Calculated properties

compound & system & functional & remark & result \\
\hline
hydroxylated α-cristobalite SiO$_2$(101) with 4.9 single silanols per nm² & reaction O-Ni(iPr-amd)* + H2 → O-NiH* + HiPr-amd (co-reactant's ligand exchange; following O-H* + Ni(iPr-amd)2 → O-Ni(iPr-amd)* + HiPr-amd; the grafted Ni is bonded to one O and one OH of the surface; iPr-amd = N,N'-diisopropylacetamidinato), 1.63 nm² surface cell & rev-vdW-DF2//r2SCAN+rVV10 & not checked against measurements; the reference surface isn't in its lowest form; the reference surface relaxed to a lower form & reaction energy (from the separated reactants to the separated products) 1.72 eV; reaction energy (from the separated reactants to the adsorbed products, before desorption) -0.63 eV; desorption energy of the gaseous product 2.35 eV \\
the reaction Ni(iPr-amd)* → Ni* + iPr-amd* on Al-terminated Ni2Al3(10-11) & iPr-amd: N,N'-diisopropylacetamidinate & RPBE//rev-vdW-DF2 & this method puts whole depositions too far uphill & reaction energy (each species adsorbed separately) -0.37 eV \\
*AlI$_2$ + *NiCl$_2$ → *AlClI$_2$ + *NiCl on Al-terminated NiAl(100) & - & optB88-vdW//rev-vdW-DF2 & this method puts whole depositions too far uphill; an adsorbate has partly split & reaction energy (each species adsorbed separately) -0.06 eV \\
amorphous GeSe$_2$ network & reaction Se-Se + HCl → Se-Cl + H-Se of one molecule with one Se-Se bond, representative 2.35 Å Se–Se bond, attacked Se with 1 Se + 1 Ge neighbours, leaving Se with 1 Se + 1 Ge at 99° to the bond & r2SCAN on r2SCAN+rVV10 geometries & the same calculation in r2SCAN+rVV10 missed its lab check on reaction energies; a learned potential made the glass & reaction energy (from the free gas and the empty glass, negative if favourable) 0.84 eV \\
reaction MoHCp2Cl* → MoCp2Cl* + H* on Mo(110) & - & optB88-vdW//rev-vdW-DF2 & this method puts whole depositions too far uphill; an adsorbate's ring lies on the surface, and has nearly left its metal & reaction energy (each species adsorbed separately) 0.00 eV \\
reaction N2H4* → 2 NH2* on Ru(0001) precovered with 1.3 dmbd per nm² & 1.59 nm² cell, dmbd: 2,3-dimethylbutadiene & rev-vdW-DF2 & not checked against measurements & reaction energy (each species adsorbed separately) -1.64 eV \\
ligand dissociation Ir(CH$_2$CH)(C$_2$H$_4$)(acac)* → acac* + Ir(CH$_2$CH)(C$_2$H$_4$)* on the (100) facet of Ir & acac: acetylacetonate & optB88-vdW//rev-vdW-DF2 & this method puts whole depositions too far uphill & reaction energy (each species adsorbed separately) -0.32 eV \\
Al(N(CH$_3$)$_2$)3* + CuCl* → Al(N(CH$_3$)$_2$)3Cl* + Cu* on the Al/Cu-terminated (101) surface of θ-CuAl$_2$ & - & optB88-vdW//rev-vdW-DF2 & this method puts whole depositions too far uphill; the surface itself rearranges & reaction energy (each species adsorbed separately) -0.16 eV \\
dissociation of adsorbed Cu(CH$_3$C(CH$_2$)CH$_3$) into adsorbed Cu and adsorbed CH$_3$C(CH$_2$)CH$_3$ on the Al/Cu-terminated (001) surface of η2-CuAl, indexed with b < c < a & - & optB88-vdW//rev-vdW-DF2 & this method puts whole depositions too far uphill & reaction energy (each species adsorbed separately) -0.21 eV \\
the reaction SiH3CH3* → CH3* + SiH3* on Ni/Si-terminated NiSi(111) precovered with 2.6 Si per nm² & 1.16 nm² cell & optB88-vdW//rev-vdW-DF2 & not checked against measurements & reaction energy (each species adsorbed separately) -0.74 eV \\
elementary step SiH$_3$Cl* → SiH$_3$* + Cl* on CoSi(100) (Co/Si termination, CO precoverage 3.4 nm⁻²) & surface cell area 1.17 nm² & optB88-vdW//rev-vdW-DF2 & not checked against measurements; it may split as it lands & reaction energy (each species adsorbed separately) -0.03 eV \\
amorphous Si3N4 with 4.3 NH2 and 4.3 NH per nm² & reaction N-H* + SiH3(NiPr2) → N-SiH3* + HNiPr2 (first ligand exchange), 1.16 nm² supercell & r2SCAN+rVV10 & not checked against measurements; its edge-sharing tetrahedra may be unusually reactive; one patch of a glass that a learned potential made & reaction energy (from the separated reactants to the separated products) -0.50 eV; reaction energy (from the separated reactants to the adsorbed products, before desorption) -0.93 eV; desorption energy of the gaseous product 0.43 eV \\